First-principles data

At the LAK on r2SCAN geometries level, an O atom (bonded to 2 In and 2 Zn; 3.30 Å from the defect) at an O vacancy holding one H (charge +1; as H on metal; the missing O was bonded to 2 In, 1 Ga and 1 Zn; nearest metals Ga at 1.8 Å, Zn at 2.2 Å, In at 2.6 Å, In at 2.8 Å and Ga at 3.3 Å) in amorphous InGaZnO4 (cooled at 270 K/ps) (remark: such values missed their lab check; a learned potential made the glass) shows an electric quadrupole coupling constant C_Q of the O-17 nucleus of -4.49 MHz.

According to scalar-relativistic Hartree-Fock, the Cr–Os pair (neutral atoms, isolated) (head-on approach along the lowest potential curve found, at the stated c.m. energy) (remark: not checked against measurements; lacks spin-orbit coupling, which matters here) has a distance of closest approach r0 at E = 3 eV of 1.964 Å, a distance of closest approach r0 at E = 10 eV of 1.598 Å, a distance of closest approach r0 at E = 30 eV of 1.315 Å and a distance of closest approach r0 at E = 100 eV of 1.061 Å.

According to ωB97X-D3(BJ), gaseous CFClBr (name: bromochlorofluoromethyl radical) has a harmonic frequency ω_1 (of 6 modes, lowest first) of 234 cm⁻¹, a harmonic frequency ω_2 (of 6 modes, lowest first) of 336 cm⁻¹, a harmonic frequency ω_3 (of 6 modes, lowest first) of 431 cm⁻¹, a harmonic frequency ω_4 (of 6 modes, lowest first) of 552 cm⁻¹, a harmonic frequency ω_5 (of 6 modes, lowest first) of 922 cm⁻¹ and a harmonic frequency ω_6 (of 6 modes, lowest first) of 1194 cm⁻¹.

According to HSE, the As-B pair (As_{Si}–B_{Si}) in α-quartz silicon dioxide in No. 154 (charge -1, spin 1/2, about C1 symmetry, nucleus: O with 1 Si at 1.60 Å and 1 As at 1.89 Å, 1.89 Å from the atom with the most spin) (remark: this charge is never the stable one) has a ¹⁷O A-tensor eigenvalue of smallest magnitude of -117 MHz, a ¹⁷O A-tensor eigenvalue of intermediate magnitude of -118 MHz, a largest-magnitude principal value of the ¹⁷O hyperfine tensor of -227 MHz and an A_iso^core(¹⁷O) of 28.5 MHz.

At the r²SCAN level, F on O's site in amorphous In-Ga-Zn oxide (In:Ga:Zn = 1:1:4) (charge -1, as a fluoride ion, with two electrons trapped near it, with F bonded to Zn at 2.06 Å, Zn at 2.09 Å, Zn at 2.25 Å, In at 2.42 Å) (remark: a learned potential made the glass) shows a highest defect-mode frequency in the harmonic, fixed-host approximation of 368 cm⁻¹ and an AIM charge q(F) of that atom of -0.81 e.

According to rev-vdW-DF2, c-[C(C(C)(CH3))CCC(C)CHCH] adsorbed on Ru(0001) has a q_ads (Bader) of -1.30 e, an adsorption-induced work function change at a coverage of one adsorbate per 1.59 nm² of -0.54 eV and an ω_max of the adsorbate (harmonic) of 3097 cm⁻¹.

According to r2SCAN+rVV10, an inhibitor layer of N,N-dimethylaniline (bound by PhNMe2 → PhNMe2*) on amorphous Al2O3 with 7.2 OH/nm² (A = 1.11 nm² per cell) (remark: this method missed its lab check on layers' densities and losses; another form might fill its gaps; one patch of a glass that a learned potential made; the slab has a lower form; this layer may not form) has a saturation coverage θ_sat (filled until no sites remain or further molecules gain over 0.5 eV less than the first) of 0.9 molecules per nm².

According to r²SCAN, an O atom (bonded to 4 In; 3.58 Å from the defect) at interstitial H (charge -1; as a hydroxyl; nearest metals Zn at 2.3 Å, Zn at 2.5 Å, In at 2.6 Å, In at 2.6 Å and In at 2.9 Å) in amorphous phase of In-Ga-Zn-O with 3:1:2 cation stoichiometry (remark: not checked against measurements; a learned potential made the glass; it may ionize in a larger cell; metals trap two of the electrons, and in HSE06 such forms are almost never as stable as charge +1; without the cell's charged background, about 0.2 eV higher per unit of positive charge; with the core hole its sign may differ) has an initial-state contribution to the O 1s binding energy shift from the average over O atoms in the defect-free film of -0.07 eV and an initial-state chemical shift of the O 1s XPS binding energy from the same atom's defect-free value of 0.18 eV.

At the LC-ωPBE-D3(BJ)/SMD//B3LYP-D4 with no outer waters level, the aqueous conversion of [Ag(C6H5N3)(H2O)3]⁺ (roughly tetrahedral, singlet, ligand bound by 1 ring N, protonated at ring N) to [Ag(C6H5N3)(H2O)]⁺ (linear, singlet, ligand bound by 1 ring N, protonated at ring N) (balanced by liquid water; ligand, in any protonation state: benzotriazole) (remark: not checked against measurements; a structure keeps a stray imaginary mode) shows a standard Gibbs energy change at 25 °C of -35.1 kJ mol⁻¹.

At the r2SCAN-D4//ωB97X-D3(BJ) level, the gas-phase dissociative electron attachment e⁻ + CH2FCl → CH2F⁻ + Cl (remark: not checked against measurements) shows a thermodynamic threshold (T = 0 K) of 3.48 eV.

According to HSE06//r2SCAN+rVV10, the reaction H(surface) + 1/2 Cl2(g) → Cl(surface) + 1/2 H2(g) on Si(100)-(2×1):H (one H on each dimer atom) with 3.4 H per nm² replaced by Cl (surface area of 1.18 nm² per cell) (remark: r2SCAN+rVV10 missed its lab check on metals) has a mean ΔE_rxn from zero up to this coverage of -1.62 eV.

According to r2SCAN + dilute-defect thermodynamics, a vacant Ru site (Va_{Ru}) in RuAl (ruthenium aluminide) in No. 221 (remark: this method missed its lab check on diffusion in compounds; uses lower magnetic states in which it wasn't relaxed) has an apparent activation energy of defect formation at 300 °C in the perfectly stoichiometric compound of 1.53 eV, an apparent activation energy of defect formation at 300 °C for a 0.2 at.% Al excess of 1.05 eV and an apparent activation energy of defect formation at 300 °C for a 0.2 at.% Ru excess of 2.01 eV.

At the PBE0-D3(BJ)//ωB97X-D3(BJ) level, the gas-phase dissociation HfCpF → HfCp + F (remark: not checked against measurements) shows a dissociation energy at 0 K of 6.82 eV.

At the r2SCAN+rVV10 level, Ti(OEt)4 adsorbed on bare Cu(111) (coverage 0.67 per nm², intact) shows a deformation energy of the substrate of 0.14 eV, a deformation energy of the adsorbate of 0.24 eV, an E_int between the deformed adsorbate and surface of -2.01 eV and a nonlocal correlation contribution to the adsorption energy (dispersion) of -0.90 eV.

According to r²SCAN, an O atom (bonded to 2 In, 1 Ga and 1 Zn; 3.99 Å from the defect) at an O vacancy (charge 0; the missing O was bonded to 3 In and 1 Zn; nearest metals In at 1.8 Å, Zn at 1.8 Å, In at 2.2 Å, In at 2.9 Å and Zn at 3.7 Å) in amorphous phase of In-Ga-Zn-O with 1:1:2 cation stoichiometry (remark: not checked against measurements; a learned potential made the glass; with the core hole its sign may differ) has an initial-state contribution to the O 1s binding energy shift from the average over O atoms in the defect-free film of 0.04 eV and an initial-state chemical shift of the O 1s XPS binding energy from the same atom's defect-free value of -0.15 eV.

At the r2SCAN-D4//ωB97X-D3(BJ) level, the gas-phase dissociative ionization e⁻ + Ru(Me-amd)(CO) → Ru(Me-amd)⁺ + CO + 2 e⁻ (Me-amd: N,N'-dimethylacetamidinato) (remark: not checked against measurements) shows a thermodynamic threshold (T = 0 K) of 8.65 eV.